r2SCAN run on AlB8 (space group P-3m1) finished: density = 2.66 g/cm³, energy above competing phases = 298 meV/atom, cohesive energy = 5.64 eV/atom, states at Fermi level = 0.12 per eV per atom
r2SCAN run on Li2MoTe3 (space group P-1) finished: density = 4.94 g/cm³, energy above competing phases = 64 meV/atom, cohesive energy = 3.28 eV/atom, states at Fermi level = 0.10 per eV per atom
r2SCAN run on Hf2PdO5 (space group P-1, triclinic), spin polarisation off finished: density = 9.52 g/cm³, cohesive energy = 6.81 eV/atom, states at Fermi level = 0.076 per eV per atom
r2SCAN run on AlLaCa3As4 (space group Cc, monoclinic) finished: density = 4.11 g/cm³, energy above competing phases = 42 meV/atom, cohesive energy = 4.16 eV/atom
r2SCAN+rVV10 run on AlO4N (space group I-4, tetragonal) finished: density = 2.65 g/cm³, energy above competing phases = 33 meV/atom, cohesive energy = 4.82 eV/atom
r2SCAN run on InCoV4CaSi (space group I4/mmm, tetragonal) finished: density = 5.44 g/cm³, energy above competing phases = 207 meV/atom, cohesive energy = 4.30 eV/atom, states at Fermi level = 0.58 per eV per atom
r2SCAN+U run on GaIn3Fe2CoO10 (space group R3m, rhombohedral) finished: density = 6.18 g/cm³, energy above competing phases = 18 meV/atom
r2SCAN run on TiGa2BaO6 (space group C2/m, monoclinic) finished: density = 5.92 g/cm³, energy above competing phases = 32 meV/atom, cohesive energy = 5.66 eV/atom
r2SCAN+rVV10 run on BiIn4As3 (space group I-42m, tetragonal) finished: density = 6.11 g/cm³, energy above competing phases = 25 meV/atom, cohesive energy = 3.04 eV/atom, states at Fermi level = 0.00 per eV per atom
r2SCAN run on SnAg6 (space group P3, trigonal), spin polarisation off finished: density = 10.02 g/cm³, cohesive energy = 2.91 eV/atom, states at Fermi level = 0.294 per eV per atom
r2SCAN run on NbTa2O8 (space group P-1, triclinic) finished: density = 6.61 g/cm³, energy above competing phases = 41 meV/atom, cohesive energy = 6.94 eV/atom
r2SCAN+D4 run on Zr2SBr2 (space group R-3m, rhombohedral) finished: density = 5.59 g/cm³, energy above competing phases = 105 meV/atom, states at Fermi level = 0.07 per eV per atom
r2SCAN+rVV10 run on SrC2-II (space group C2/c) finished: density = 3.26 g/cm³, energy above competing phases = 28 meV/atom, cohesive energy = 5.93 eV/atom; vs expt.: SrC2 (I4/mmm): density 3.19 g/cm³ (pycnometry)
r2SCAN run on coesite (silicon dioxide) finished: density = 2.90 g/cm³, energy above competing phases = 14 meV/atom, cohesive energy = 6.46 eV/atom; vs expt.: density 2270 kg/m³ (α tridymite), cohesive energy 1853.9 kJ/mol (coesite, 298 K, enthalpy of atomisation from thermochemical data)
r2SCAN+U run on MoMnLiO4F (space group Cc, monoclinic) finished: density = 3.61 g/cm³, energy above competing phases = 39 meV/atom
r2SCAN run on Zn5Pd4IrMn2 (space group P4/mmm, tetragonal) finished: density = 10.49 g/cm³, energy above competing phases = 9 meV/atom, cohesive energy = 3.61 eV/atom, states at Fermi level = 0.27 per eV per atom
r2SCAN run on MoScN2 (space group P63/mmc, hexagonal) finished: density = 6.71 g/cm³, energy above competing phases = 136 meV/atom, cohesive energy = 6.04 eV/atom, states at Fermi level = 0.76 per eV per atom
r2SCAN run on MnAl2VSe5 (space group Cm) finished: density = 4.42 g/cm³, energy above competing phases = 45 meV/atom, cohesive energy = 4.06 eV/atom
r2SCAN run on La2HfO5 (space group P21/c) finished: density = 7.91 g/cm³, energy above competing phases = 16 meV/atom, cohesive energy = 7.33 eV/atom
r2SCAN+rVV10 run on BeAl2Ge2As4 (space group P21/c) finished: density = 4.38 g/cm³, energy above competing phases = 37 meV/atom, cohesive energy = 3.87 eV/atom
r2SCAN run on ZrHf2FeN5 (space group Cmcm, orthorhombic) finished: density = 9.30 g/cm³, energy above competing phases = 80 meV/atom, cohesive energy = 6.62 eV/atom, states at Fermi level = 0.17 per eV per atom
r2SCAN run on Si3O4 (space group P2) finished: density = 2.52 g/cm³, energy above competing phases = 37 meV/atom, cohesive energy = 6.18 eV/atom
r2SCAN run on Ba2ZnBi2 (space group Pmmn), no spin finished: density = 6.55 g/cm³, cohesive energy = 2.94 eV/atom, states at Fermi level = 0.026 per eV per atom
r2SCAN run on Cr5Mg2C3 (space group R-3m, rhombohedral) finished: density = 4.56 g/cm³, energy above competing phases = 87 meV/atom, cohesive energy = 4.29 eV/atom, states at Fermi level = 0.47 per eV per atom
r2SCAN+rVV10 run on Sc3BSe6 (space group P1) finished: density = 4.56 g/cm³, energy above competing phases = 35 meV/atom, cohesive energy = 5.01 eV/atom, states at Fermi level = 0.14 per eV per atom
r2SCAN run on Hf2AlO3 (space group P21/c, monoclinic) finished: density = 8.71 g/cm³, energy above competing phases = 201 meV/atom, cohesive energy = 6.92 eV/atom, states at Fermi level = 0.22 per eV per atom
r2SCAN+rVV10 run on Hf2Si3 (space group Pmmn, orthorhombic), spin polarisation off finished: density = 8.95 g/cm³, cohesive energy = 6.27 eV/atom, states at Fermi level = 0.307 per eV per atom
r2SCAN run on Al9Ga6RuSc16 (space group Fm-3m, cubic) finished: density = 4.10 g/cm³, energy above competing phases = 57 meV/atom, cohesive energy = 4.30 eV/atom, states at Fermi level = 0.40 per eV per atom
r2SCAN+rVV10 run on Ru3As2 (space group P21/m, monoclinic) finished: density = 10.37 g/cm³, energy above competing phases = 144 meV/atom, cohesive energy = 5.38 eV/atom, states at Fermi level = 0.60 per eV per atom
r2SCAN+U run on ScCuO3 (space group R3c, rhombohedral) finished: density = 4.97 g/cm³
r2SCAN+rVV10 run on Ti4CO2 (space group Pnma) finished: density = 5.16 g/cm³, energy above competing phases = 52 meV/atom, cohesive energy = 6.70 eV/atom, states at Fermi level = 0.38 per eV per atom
r2SCAN+rVV10 run on RhZnLa2Se6 (space group R-3m, rhombohedral) finished: density = 6.02 g/cm³, energy above competing phases = 346 meV/atom, cohesive energy = 4.37 eV/atom, states at Fermi level = 0.36 per eV per atom